Mg$_{2}$InSbN$_{4}$ (space group Pc) was studied in HSE, where its calculated least direct gap equals 2.37 eV. NaAuO$_{2}$ (space group P2$_{1}$/c) was studied in r²SCAN, where its calculated least direct gap equals 1.59 eV. Within HSE, ordered Cd$_{0.5}$Zn$_{0.5}$GeAs$_{2}$ (space group I$\bar{4}$) is found to have a calculated least direct gap of 0.71 eV and a calculated band gap with spin-orbit coupling of 0.61 eV. Within HSE, ordered Mg$_{0.5}$Cd$_{0.5}$Se (space group Pna2$_{1}$) is found to have a calculated least direct gap of 2.64 eV.